Computed values

Task: estimate the HSE06@PBE result for the (110) facet of lime (CaO) (d_slab = 6.8 Å).
Answer: conduction band minimum below the vacuum level 1.3 eV
As measured, CaO (Fm-3m) has an electron affinity of 0.8 eV (approximate).

Q: What does DFT-PBEsol give for the (010) facet of LaO4Ta (C2/c) (d_slab = 5.7 Å)?
A: The conduction band minimum below the vacuum level is 2.8 eV.

Task: estimate the r2SCAN+rVV10 result for a sheet of Al2TeSe (R3m) (3 layers) (remark: doubtful).
Answer: conduction band minimum below the vacuum level 3.8 eV

Q: What does r2SCAN+D3(BJ) give for the (110) facet of orthorhombic tridymite (O2Si) (C2221) (d_slab = 4.4 Å)?
A: The conduction band minimum below the vacuum level is 2.5 eV.
As measured, O2Si (amorphous) has an electron affinity of 0.9 eV (298 K).

Q: What does HSE06@PBE give for a 2D form of 3R-MoS2 (2-layer) (remark: doubtful)?
A: The conduction band minimum below the vacuum level is 3.8 eV.
In experiments on MoS2 (P63/mmc), the electron affinity is 4 eV.

Task: estimate the DFT-PBE result for the (110) facet of rock-salt SSr (Fm-3m) (d_slab = 12.8 Å).
Answer: conduction band minimum below the vacuum level 1.9 eV

Task: estimate the DFT (LDA) result for the (10-10) facet of wurtzite SZn (d_slab = 9.8 Å).
Answer: conduction band minimum below the vacuum level 4.1 eV
As measured, SZn (phase not stated) has an electron affinity of 3.82 eV (300 K).

Task: estimate the SCAN result for the (110) facet of zinc-blende CSi (6.2 Å film with H-terminated surfaces).
Answer: conduction band minimum below the vacuum level 2.5 eV

Task: estimate the DFT-PBE result for the (10-10) facet of MgO2Zn (R-3m) (d_slab = 5.3 Å).
Answer: conduction band minimum below the vacuum level 3.8 eV

Task: estimate the DFT-PBE result for the (001) surface of galena (PbS) (Fm-3m) (14.8 Å film).
Answer: conduction band minimum below the vacuum level 3.5 eV
When PbS (Fm-3m) is measured, the electron affinity is 4.6 eV (300 K).

Task: estimate the DFT-PBE result for the (11-20) surface of ZnGePAs (R3m) (4.0 Å film).
Answer: conduction band minimum below the vacuum level 4.4 eV

Task: estimate the DFT-r2SCAN result for the (0001) facet of α-quartz GeO2 (d_slab = 5.7 Å).
Answer: conduction band minimum below the vacuum level 5.9 eV

Q: What does rev-vdW-DF2 give for a 2D form of Bi2Te3 (R-3m) (1L)?
A: The conduction band minimum below the vacuum level is 4.5 eV.
As measured, Bi2Te3 (R-3m) has an electron affinity of 5.2 eV.

Q: What does WC give for the (11-20) facet of CdP2Sn (P3m1) (d_slab = 4.1 Å)?
A: The conduction band minimum below the vacuum level is 4.0 eV.
When CdP2Sn (chalcopyrite, I-42d) is measured, the electron affinity is 4.41 eV.

Q: What does rev-vdW-DF2 give for the (110) surface of CaCl2 (Fm-3m) (4.7 Å film)?
A: The conduction band minimum below the vacuum level is 2.2 eV.

Task: estimate the DFT-PBEsol result for the (001) facet of paratellurite (O2Te) (d_slab = 9.3 Å).
Answer: conduction band minimum below the vacuum level 2.9 eV